DFT results

formula, space group, system, method, remark, result
ordered Sn₀.₂₅Si₀.₇₅C, P4̄3m, -, PBEsol, -, hole mass (harmonic mean over directions) 0.592 m_e; shear modulus (Hill average) 147.7 GPa; Young's modulus (Hill average) 354.2 GPa; highest zone-centre vibration of the computed cell 782.2 cm⁻¹; energy of mixing from SnC and SiC in the F-43m structure 87.66 meV/atom; Poisson's ratio (Hill average) 0.199
ordered In₀.₅Ga₀.₅Se, P3̄m1, "isolated sheet, 1-layer slab", PBE+D3(BJ), -, hole mass (harmonic mean over directions) 3.340 m_e
Sr₄Hf₂ZrTiO₁₂, P4/m, -, PBEsol+U, doubtful, hole mass (harmonic mean over directions) 2.050 m_e
Sn3SSe5, P31m, -, r²SCAN+D3(BJ), -, hole mass (harmonic mean over directions) 1.087 m_e